DFT results

| Crystal | Space group | System | Theory | Result |
|---|---|---|---|---|
| CdLiBO₃(110) surface | P1̄, no. 2 | film thickness 13.1 Å | HSE06 | theoretical smallest direct gap 3.973 eV |
| MgCa₂S₃ | Immm, no. 71 | - | HISS | theoretical smallest direct gap 4.791 eV; hole mass (harmonic mean over directions) 0.546 m_e |